When W$_{6}$GeSi$_{2}$ (P$\bar{6}$2m) is calculated with PBEsol, the density of states within about 0.2 eV of the Fermi level is 0.600 states/eV per atom, the elastic constant C11 is 279.1 GPa, the elastic constant C12 is 322.7 GPa, the elastic constant C13 is 240.9 GPa, the elastic constant C33 is 339.8 GPa and the elastic constant C44 is 111.5 GPa. When the titanium niobium germanide TiNbGe (Pmm2) is calculated with PBEsol, the bulk modulus is 164 GPa. When CaMoN2 (P63/mmc) is calculated with HSE06, the computed smallest direct gap is 1.752 eV. When TaNb$_{2}$Mo$_{5}$ intermetallic (I4/mmm) is calculated with r2SCAN, the energy of formation is -0.13 eV/atom. When Al$_{4}$As$_{3}$Sb (Pmm2) (under 3 GPa) is calculated with r2SCAN, the computed band gap is 1.08 eV. We ran LDA on MgZrRu$_{4}$ intermetallic (F$\bar{4}$3m) and found that its volume is 15.4 Å³/atom. When the cesium rubidium lithium iodide CsRbLi$_{4}$I$_{6}$ (C2/m) is calculated with PBEsol, the volume is 34.8 Å³/atom. We ran PBEsol on CsHO (Cmc21) (+3% biaxial strain in the (001) plane, other dimensions held) (remark: without LO-TO splitting) and found that its top optical phonon is 3376 cm-1.